crystal & symmetry & case & functional & remark & result \\
\hline
ScZr₂Ge₆ & P6/mmm, hexagonal & - & r2SCAN meta-GGA & - & density of states within about 0.2 eV of the Fermi level 0.525 states/eV per atom \\
TiNi₄Au & F4̄3m, cubic & - & DFT-LDA & - & density of states within about 0.2 eV of the Fermi level 0.625 states/eV per atom \\
BaEu₄Ca & P4/mmm, tetragonal & - & PBEsol+U & - & density of states within about 0.2 eV of the Fermi level 1.332 states/eV per atom; spin polarisation near the Fermi level 28.25 %; largest spin moment on one atom 6.899 μB \\
BaSc₂Zn₂ & Cmmm, orthorhombic & - & DFT-LDA & - & density of states within about 0.2 eV of the Fermi level 1.473 states/eV per atom \\
PtNiSi & P3m1, trigonal & - & HSEsol & - & density of states within about 0.2 eV of the Fermi level 0.288 states/eV per atom \\
TaNbCo₃Ni & R3m, rhombohedral & - & DFT (PBEsol) & - & density of states within about 0.2 eV of the Fermi level 1.355 states/eV per atom \\
CdSnZn₂Te₄ & C2/m, monoclinic & +3% biaxial strain in (010), no Poisson relaxation & BLYP & - & density of states within about 0.2 eV of the Fermi level 0.174 states/eV per atom \\
HfPt₂Si₂ & I4/mmm, tetragonal & - & HSE06 hybrid DFT & - & density of states within about 0.2 eV of the Fermi level 0.391 states/eV per atom \\
VTaGe₄ & C2/m, monoclinic & at a pressure of 5 GPa & r2SCAN meta-GGA & - & density of states within about 0.2 eV of the Fermi level 0.322 states/eV per atom \\
ZnPbAsSb & Cc, monoclinic & - & optB88-vdW & - & density of states within about 0.2 eV of the Fermi level 0.107 states/eV per atom \\
Nb₃Mo₃CuAl & Pmm2, orthorhombic & - & HISS & - & density of states within about 0.2 eV of the Fermi level 0.781 states/eV per atom \\
Ti3Mo2 & R-3m & - & rMS-RPBEl & - & density of states within about 0.2 eV of the Fermi level 1.234 states/eV per atom \\
Sc₃RhAl₃Sn₂ & P6̄2m, hexagonal & - & DFT (PBEsol) & - & density of states within about 0.2 eV of the Fermi level 0.330 states/eV per atom; shear modulus (Hill average) 61.73 GPa; Young's modulus (Hill average) 152.2 GPa; elastic constant C11 158.7 GPa; elastic constant C12 54.52 GPa; elastic constant C13 64.31 GPa \\
AlLaSn & P63/mmc & - & r2SCAN meta-GGA & doubtful & density of states within about 0.2 eV of the Fermi level 0.236 states/eV per atom \\
Pt₃TeS₂Se₃ & P3m1, trigonal & - & rVV10 & - & density of states within about 0.2 eV of the Fermi level 0.302 states/eV per atom; shear modulus (Hill average) 29.35 GPa; Young's modulus (Hill average) 73.97 GPa; elastic constant C11 157.1 GPa; elastic constant C12 52.27 GPa; elastic constant C13 34.79 GPa \\
ScZrS & P4/nmm, tetragonal & - & DFT-LDA & doubtful: the cell may not be fully relaxed & density of states within about 0.2 eV of the Fermi level 0.725 states/eV per atom \\
PtAuAl2 & Fm-3m & on the lattice of PtPdAl2 & HSE06 hybrid DFT & - & density of states within about 0.2 eV of the Fermi level 0.171 states/eV per atom; mean Fermi velocity 15.22 10⁵ m/s \\
FeB-type HfSi & - & - & DFT (PBEsol) & - & density of states within about 0.2 eV of the Fermi level 0.223 states/eV per atom; shear modulus (Hill average) 101.1 GPa; Young's modulus (Hill average) 251.1 GPa; Poisson's ratio (Hill average) 0.241; longitudinal speed of sound in a polycrystal 5.376 km/s; transverse speed of sound in a polycrystal 3.138 km/s \\
LiMoCl₆ & R3̄, rhombohedral & - & PBEsol+SOC & - & density of states within about 0.2 eV of the Fermi level 0.574 states/eV per atom; largest spin moment on one atom 0.841 μB; largest orbital moment on one atom, in size 0.128 μB \\
YB₂ & I4/mmm, tetragonal & - & HSE03 & - & density of states within about 0.2 eV of the Fermi level 0.486 states/eV per atom; mean Fermi velocity 5.923 10⁵ m/s \\
In₂AlP₃ & P3̄m1, trigonal & -3% biaxial strain in (0001), no Poisson relaxation & WC & - & density of states within about 0.2 eV of the Fermi level 0.461 states/eV per atom \\
Hf5Se & C2/m & - & GAM & - & density of states within about 0.2 eV of the Fermi level 1.107 states/eV per atom \\
VCoSi & P-62m & - & AM05 & - & density of states within about 0.2 eV of the Fermi level 1.118 states/eV per atom; largest spin moment on one atom 0.000 μB \\
Au3Li & P4/mmm & - & BEEF-vdW & - & density of states within about 0.2 eV of the Fermi level 0.258 states/eV per atom \\